Calculated properties

According to r2SCAN meta-GGA, tetragonal Fe$_4$MoTi$_5$ in P4/mmm, #123 (remark: metallic, and in good metals electrons carry most of the heat) has a ratio of bulk modulus to shear modulus of 2.27, a longitudinal acoustic velocity of 6.74 km/s, a transverse speed of sound of 3.55 km/s, a mean sound velocity v$_m$ of 3.97 km/s, a Debye temperature θ$_D$ of 499 K and a κ$_{ph}$,min of 1.4 W/(m K). At the r2SCAN meta-GGA level, orthorhombic Co$_3$IrZr$_4$ in Pmmm, #47 shows a density of electronic states at ε$_F$ of 0.58 per eV per atom. At the r2SCAN+rVV10 level, triclinic C$_{20}$H$_{24}$Cd$_2$Cl$_4$N$_2$O$_4$ in P$\bar{1}$, #2 shows a single-crystal elastic constant C11 of 39.7 GPa, a single-crystal elastic constant C12 of 8.4 GPa, a single-crystal elastic constant C13 of 3.7 GPa, a single-crystal elastic constant C22 of 17.6 GPa, a single-crystal elastic constant C23 of 8.4 GPa and a single-crystal elastic constant C33 of 16.7 GPa. At the r2SCAN+rVV10 level, orthorhombic AsBiHg in Cmcm, #63 shows a single-crystal elastic constant C11 of 82.3 GPa, a single-crystal elastic constant C12 of 50.5 GPa, a single-crystal elastic constant C13 of 8.0 GPa, a single-crystal elastic constant C22 of 61.4 GPa, a single-crystal elastic constant C23 of 2.5 GPa and a single-crystal elastic constant C33 of 126 GPa. At the r2SCAN+rVV10 level, triclinic C$_{26}$H$_{30}$N$_{12}$O$_8$ in P$\bar{1}$, #2 shows an E$_{form}$ of -0.27 eV/atom. At the r2SCAN meta-GGA level, tetragonal IrZr$_3$ in I$\bar{4}$2m, #121 shows a resistivity–mean free path product along the worst axis of 26.0 ×10⁻¹⁶ Ω m² and a degree of spin polarization of the current of -3 %. According to r2SCAN meta-GGA, Ca2OsN4 in P21 has an electron DOS effective mass of 1.0 m_e, a CB effective density of states at 300 K of 2.5e+19 cm^-3, a gap to the next-higher conduction band of 0.74 eV, an effective mass (holes) of 6.0 m_e, a valence-band density-of-states effective mass of 7.3 m_e and an effective density of states in the valence band at 300 K of 5e+20 cm^-3. According to r2SCAN meta-GGA, orthorhombic La$_4$N$_2$P in Cmcm, #63 (remark: metallic, and in good metals electrons carry most of the heat) has a ratio of bulk modulus to shear modulus of 1.97, a longitudinal acoustic velocity of 4.52 km/s, a transverse speed of sound of 2.49 km/s, a mean sound velocity v$_m$ of 2.77 km/s, a Debye temperature θ$_D$ of 292 K and a κ$_{ph}$,min of 0.66 W/(m K).